| Crystal | Symmetry | Case | Functional | Substitution energy [eV] |
|---|---|---|---|---|
| MgTiNi4 | F-43m, #216 | gold-for-nickel substitution, 1 out of 16 | BEEF-vdW | 0.6 |